r2SCAN+rVV10 gives the band of the O-C stretch of CH2 bonded to C and O (mixed with the rock of CH3 bonded to C; the 2nd highest in wavenumber of 3 such; one mode per cell) at the reacting site after the step O-H* + Hf(OEt)4 → O-Hf(OEt)3* + EtOH on SiO₂(101) (α-cristobalite, 4.9 single silanols/nm²) (slab model with a cell area of 1.6 nm²) (remark: not checked against measurements; the product may have lower forms) an infrared intensity (per cell, field normal to the surface) of 0.3 km/mol.